corundum (Al₂O₃), ruthenium atom occupying an aluminum lattice site (Ru_Al), charge -2, spin 1/2, about C1 symmetry, nucleus: Al with 6 O at 1.75 to 2.02 Å, 3.53 Å from the atom with the most spin by DD-PBE0 on HSE06 geometries (remark: this charge is never the stable one; the isotropic part lacks core polarization) → ²⁷Al Fermi contact coupling A_iso 3.58 MHz, axial part b of the aluminum-27 hyperfine interaction (A∥ = A_iso + 2b) 0.64 MHz
wurtzite AlN in P6₃mc, magnesium-gallium pair (Mg_Al–Ga_Al), charge 0, spin 1/2, about Cs symmetry, nucleus: Al with 4 N at 1.87 to 1.90 Å, 1.9 Å from the atom with the most spin, mean of 2 alike by DD-PBE0 on HSE06 geometries (remark: the isotropic part lacks core polarization) → ²⁷Al Fermi contact coupling A_iso -25.8 MHz, axial part b of the aluminum-27 hyperfine interaction (A∥ = A_iso + 2b) 1.02 MHz